DFT results

compound, symmetry, case, theory, remark, result
NiMn2RhSe8, C2/m, -, rVV10, not the ground state, density of states within about 0.4 eV of the Fermi energy 0.491 states/eV per atom; spin polarization P close to the Fermi level -6.26 %; polycrystalline shear modulus in the Voigt-Reuss-Hill approximation 19.54 GPa; Hill-averaged Young's modulus 51.78 GPa; maximum phonon frequency at Γ (simulation cell) 252.5 cm^-1; highest spin moment of any atom 2.897 μB
BeAg2GeSe4, I-4, "As substituting for Se, 1 in 16", r²SCAN+D3(BJ), -, net spin magnetization integrated over the cell 1 μB; highest spin moment of any atom 0.242 μB
Hf3Zr2C2N3, I4mm, "(110) surface, 9.1 Å film", PBEsol, -, specific surface energy 1.70 J/m²
Al2Ga3In2Sb7, Imm2, "neutral Al-on-Sb antisite defect (Al_Sb) (site 5 of 7), 28-site supercell", r²SCAN, -, mean outward displacement of first-shell atoms from the defect site -0.106 Å; maximum host-atom displacement 0.113 Å
MnB2TiO6, R-3, "neutral H interstitial (H_i), 40-site supercell", PBEsol+U, -, net spin magnetization integrated over the cell 21 μB; highest spin moment of any atom 4.625 μB
Cr2ScRbO8, C2/m, -, PBEsol, -, calculated largest energy gap near the Fermi level 2.358 eV; calculated HOMO-LUMO gap 2.358 eV
Sc4CS3, I4/mmm, "(100) surface, 12.6 Å film", r²SCAN, -, average nearest-neighbor distance 2.383 Å; slab thickness d between the centres of the outermost atoms 10.57 Å; minimum nearest-neighbour distance 2.179 Å
SnSSe, P63mc, "In substituting for Sn, 1 in 8", HSE06+D3(BJ), doubtful: it includes the strain energy of another functional's geometry, substitutional energy 0.74 eV
Ti5Ga2Sn, Fmmm, -, PBEsol, -, length of lattice vector a 9.648 Å; lattice parameter b 9.659 Å; unit-cell parameter c 11.51 Å
(001) Ni2Cr surface, I4/mmm, 10.7 Å thick film, HSE06, -, density of states within about 0.2 eV of the Fermi energy 0.772 states/eV per atom
Nb2Ni9Cu, P4/mmm, "Co substituting for Cu, 1 in 4", r²SCAN, -, density of states within about 0.4 eV of the Fermi energy 0.586 states/eV per atom; spin polarization P close to the Fermi level -21.63 %; net spin magnetization integrated over the cell 3.728 μB; highest spin moment of any atom 2.183 μB
AuScOSe, P2_1, "neutral Se-on-Au antisite defect (Se_Au) (2-fold site), 32-site supercell", MS-B86bl, doubtful, net spin magnetization integrated over the cell 0.331 μB; highest spin moment of any atom 0.065 μB